{"formula": "Pt2Ru(0001) slab", "sg": "P-3m1, no. 164", "xc": "r2SCAN", "work function [eV]": 5.31}